Computed values

## Li₈PbO₆ (lithium lead oxide) [R-3], at 2.5 GPa
LDA results
mean electron effective mass: 0.72 m_e

## Ga₂Al₂SiO₈ [Cm], -0.75% biaxial strain in the (001) plane
r²SCAN results
mean electron effective mass: 0.39 m_e